A pair made of carbon at the nitrogen position and carbon at the nitrogen position in sinoite (Si₂N₂O) (charge +2, atom: C with 1 C at 1.42 Å and 3 Si at 1.88 to 1.94 Å, part of the defect) was studied in r2SCAN ΔSCF (remark: such values missed their lab check), where its initial-state C 1s binding-energy shift with respect to the C_N defect with charge -1 equals 5.69 eV.
Within r2SCAN ΔSCF on r2SCAN+rVV10 geometries, a C atom (in C2H6NSi; bonded to 3 H and N; one of 2 alike) of reacted SiH3(NMe2) (split into C2H6NSi (on Mo) and 3 × H (on Mo)) on clean Mo(110) surface (at a coverage of 0.89/nm²) (remark: not checked against measurements; other products may be lower) is found to have an initial-state part of the C 1s shift (relative to C bonded to 3 H and N in gaseous SiH3(NMe2), after adding the adsorbate-free surface's work function) of 0.69 eV.
A C atom (bonded to 3 H and C; one of 4 alike) of intact adsorbed Si(OEt)4 on clean Al(111) surface (at a coverage of 0.91/nm²) was studied in r2SCAN ΔSCF on r2SCAN+rVV10 geometries (remark: not checked against measurements), where its initial-state part of the C 1s shift (relative to C bonded to 3 H and C in gaseous Si(OEt)4, after adding the adsorbate-free surface's work function) equals 1.25 eV.
Within r2SCAN ΔSCF on r2SCAN+rVV10 geometries, a C atom (bonded to 3 H and C; one of 4 alike) of intact adsorbed SiH3(NiPr2) on bare, distorted (100) surface of cubic TaN (at a coverage of 0.65/nm²) (remark: not checked against measurements; the thin slab distorts; the surface is metastable, as it has a lower form; the slab is probably too thin, so it may be 0.4 eV off; at best metastable, as a reacted form is lower) is found to have a C 1s core-level shift in the initial-state approximation (referenced to C bonded to 3 H and C in gas-phase SiH₃(NiPr₂), with the pre-adsorption work function added) of 0.29 eV.
Within r2SCAN ΔSCF on r2SCAN+rVV10 geometries, a C atom (in C12H15Ru; bonded to H and 2 C; one of 3 alike) of reacted (benzene)(1,3-cyclohexadiene)ruthenium (turned into C12H15Ru (with H from the slab, on Si)) on hydrogen-passivated Si₀.₅Ge₀.₅(100)-2×1 surface (one H on each dimer atom) (at a coverage of 0.82/nm²) (remark: not checked against measurements; one random arrangement of the alloy; other products may be lower) is found to have an initial-state part of the C 1s shift (relative to C bonded to H, 2 C and Ru in gaseous Ru(C6H6)(chd), a mean over 6 such atoms) of 0.63 eV.
A C atom (bonded to 2 C and 2 Co) of intact adsorbed dicobalt hexacarbonyl tert-butylacetylene on hydroxylated monoclinic HfO2(-111), with 2.3 terminal OH and 2.3 bridging OH per nm² (coverage 0.76 per nm²) was studied in r2SCAN ΔSCF on r2SCAN+rVV10 geometries (remark: not checked against measurements), where its initial-state part of the C 1s shift (relative to C bonded to 2 C and 2 Co in gaseous CCTBA) equals 0.71 eV.
Within r2SCAN ΔSCF on r2SCAN+rVV10 geometries, a C atom (bonded to H and 2 C; one of 3 alike) of intact adsorbed pyridine on hydroxyl-terminated wurtzite ZnO(0001) with bridging OH at a surface density of 5.6 nm⁻² (at a coverage of 0.92/nm²) (remark: not checked against measurements; the slab has an unscreened polarization field; a bond of the surface opens) is found to have an initial-state part of the C 1s shift (relative to C bonded to H and 2 C in gaseous pyridine, a mean over 3 such atoms) of 0.12 eV.
Within r2SCAN ΔSCF, a pair made of carbon at the nitrogen position and lithium at the aluminum position in AlN (charge -1, atom: C with 3 Al at 1.93 Å and 1 Li at 2.49 Å, part of the defect) (remark: such values missed their lab check) is found to have an initial-state C 1s binding-energy shift with respect to the C_N defect with charge -1 of 3.11 eV.
A C atom (bonded to 3 Si at 1.77 to 1.78 Å; 2.1 Å from the defect's centre; 5.5 Å into the 4H-SiC from the interface) at a Si vacancy (charge -3; spin moment 1 μB; 3.8 Å into the 4H-SiC from the interface) in a stack of SiO₂/4H-SiC(112̄0) interface was studied in PBEsol ΔSCF on HSE06 geometries (remark: atoms' shifts narrowly missed their lab check; one small model of the interface), where its ΔE_init(C 1s) relative to the mean binding energy inside defect-free 4H-SiC equals -2.52 eV and its C 1s binding energy shift due to final-state effects, relative to the average inside the 4H-SiC with the defect absent equals -0.35 eV.
Within r2SCAN ΔSCF on r2SCAN+rVV10 geometries, a C atom (bonded to 3 H and C; one of 3 alike) of intact adsorbed SiH3(NiPr2) on clean C54 TiSi₂(001) surface (at a coverage of 0.64/nm²) (remark: not checked against measurements; the thin slab distorts; the surface is metastable, as it has a lower form; a bond of the surface opens) is found to have a C 1s core-level shift in the initial-state approximation (referenced to C bonded to 3 H and C in gas-phase SiH₃(NiPr₂), with the pre-adsorption work function added) of -0.02 eV.
A C atom (bonded to 3 H and C; one of 4 alike) of intact adsorbed Zr(NEtMe)4 on clean Ir(111) surface (at a coverage of 0.63/nm²) was studied in r2SCAN ΔSCF on r2SCAN+rVV10 geometries (remark: not checked against measurements), where its initial-state part of the C 1s shift (relative to C bonded to 3 H and C in gaseous Zr(NEtMe)4, after adding the adsorbate-free surface's work function) equals 1.66 eV.
Within r2SCAN ΔSCF on r2SCAN+rVV10 geometries, a C atom (in C10H24N3W; bonded to N and 3 C; one of 2 alike) of the adsorbed product of the step W(NtBu)2(NMe2)2 → W(NtBu)2(NMe2)* + NMe2* on clean (100) surface of TiN (at a coverage of 0.86/nm²) (remark: not checked against measurements; the product may have lower forms) is found to have an initial-state part of the C 1s shift (relative to C bonded to N and 3 C in gaseous W(NtBu)2(NMe2)2, after adding the adsorbate-free surface's work function) of -0.06 eV.
Within r2SCAN ΔSCF on r2SCAN+rVV10 geometries, a C atom (in C10H28GeO2SbSi2; bonded to 3 H and C; one of 2 alike) of the adsorbed product of the step O-Ge(OEt)3* + Sb(SiMe3)3 → O-Ge(OEt)2(Sb(SiMe3)2)* + SiMe3(OEt) (earlier: Ge(OEt)4 binds at O-H and loses OEt as EtOH) on low-cristobalite SiO₂ (101) facet terminated by single silanols at 4.9/nm² (at a coverage of 0.61/nm²) (remark: not checked against measurements; the product may have lower forms) is found to have an initial-state part of the C 1s shift (relative to C bonded to 3 H and C in gaseous Ge(OEt)4) of 0.65 eV.
A C atom (in C5HF6O2, which has no bond to the surface; bonded to O and 2 C; one of 2 alike) of reacted hexafluoroacetylacetone (enol) (split into C5HF6O2 (with no bond to the surface) and H (on N)) on β-Si₃N₄(0001) (6.0 NH₂/nm², 6.0 NH/nm²) (at a coverage of 0.67/nm²) was studied in r2SCAN ΔSCF on r2SCAN+rVV10 geometries (remark: not checked against measurements; other products may be lower), where its initial-state part of the C 1s shift (relative to C bonded to O and 2 C in gaseous Hhfac, a mean over 2 such atoms) equals -2.40 eV.
Within r2SCAN ΔSCF on r2SCAN+rVV10 geometries, a C atom (in C3H9Si; bonded to 3 H and Si; one of 3 alike) of the adsorbed product of the step O-H* + SiMe3(NMe2) → O-SiMe3* + HNMe2 on hydroxylated bixbyite In2O3(111), with 3.4 bridging OH per nm² (coverage 0.56 per nm²) (remark: not checked against measurements; the product may have lower forms) is found to have an initial-state contribution to ΔEB(C 1s), referenced to the C site with one Si and 3 H neighbors in (CH3)3SiN(CH3)2(g) of -0.02 eV.
A C atom (bonded to 3 H and C; one of 3 alike) of intact adsorbed tBuCOOH on clean Ru(0001) surface (at a coverage of 0.99/nm²) was studied in r2SCAN ΔSCF on r2SCAN+rVV10 geometries (remark: not checked against measurements), where its initial-state part of the C 1s shift (relative to C bonded to 3 H and C in gaseous tBuCOOH, a mean over 3 such atoms, after adding the adsorbate-free surface's work function) equals 1.01 eV.
Within r2SCAN ΔSCF on r2SCAN+rVV10 geometries, a C atom (in C6H5CoO; bonded to H, 2 C and Co; one of 5 alike) of the adsorbed product of the step CoCp(CO)2 → Co(C5H5)(CO)* + CO* on clean Rh(111) surface (at a coverage of 1.01/nm²) (remark: not checked against measurements; the product may have lower forms) is found to have an initial-state part of the C 1s shift (relative to C bonded to H, 2 C and Co in gaseous CoCp(CO)2, after adding the adsorbate-free surface's work function) of 0.68 eV.
A C atom (in C3H9Si; bonded to 3 H and Si; one of 3 alike) of the adsorbed product of the step O-H* + SiMe3(NMe2) → O-SiMe3* + HNMe2 on β-phase Ga₂O₃ (010) facet with a hydroxyl layer of 5.8 terminally bound and 5.8 bridge-bonded OH per nm² (at a coverage of 0.73/nm²) was studied in r2SCAN ΔSCF on r2SCAN+rVV10 geometries (remark: not checked against measurements; the product may have lower forms), where its initial-state contribution to ΔEB(C 1s), referenced to the C site with one Si and 3 H neighbors in (CH3)3SiN(CH3)2(g) equals 0.05 eV.
Within r2SCAN ΔSCF on r2SCAN+rVV10 geometries, a C atom (bonded to H and 2 C; one of 3 alike) of intact adsorbed pyridine on bare GaAs(110) (coverage 0.74 per nm²) (remark: not checked against measurements) is found to have an initial-state part of the C 1s shift (relative to C bonded to H and 2 C in gaseous pyridine, a mean over 3 such atoms) of 1.39 eV.
A C atom (in C12H10Co2O6; bonded to O, C and 2 Co) of reacted dicobalt hexacarbonyl tert-butylacetylene (rearranged) on bare (1̄11) surface of monoclinic ZrO₂ (at a coverage of 0.75/nm²) was studied in r2SCAN ΔSCF on r2SCAN+rVV10 geometries (remark: not checked against measurements; other products may be lower), where its initial-state part of the C 1s shift (relative to C bonded to O and Co in gaseous CCTBA, a mean over 6 such atoms) equals 0.16 eV.